First-principles data

Calculations on the reaction O-H* + SiH(NMe2)3 → O-SiH(NMe2)2* + HNMe2 (first ligand exchange) on OH/H-terminated Si(100)-(2×1) (one of each per dimer, all OH on the same side of the dimer row) (slab area 1.18 nm² per cell) with r2SCAN+rVV10 yield a surface-normal dipole of the simulation cell at the TS minus that of the surface before reaction (positive outwards) of 0.79 e Å, a Hirshfeld atomic charge q of the O reaction center at the transition state of -0.36 e, a Hirshfeld atomic charge q of the H reaction center at the transition state of 0.09 e, a Hirshfeld atomic charge q of the Si reaction center at the transition state of 0.44 e, a Hirshfeld atomic charge q of the N reaction center at the transition state of -0.06 e and a Δμ_⊥ per cell after the step vs. the surface before it (positive outward, any gas product removed) of 0.31 e Å. Calculations on the etch step (*O)SiF3 + HF(g) + H2O(g) → *OH + H2O(g) + SiF4(g) (HF breaking the last Si-O back bond, with H2O as the proton's relay; once the site has reacted with 1 HF) on α-quartz SiO2(0001) with 9.7 × 10¹⁴ F atoms/cm² (supercell cross-section 1.44 nm²) with r2SCAN+rVV10 yield a change in supercell dipole along the outward surface normal, from the pre-reaction surface to the post-reaction surface free of gaseous products of 0.14 e Å.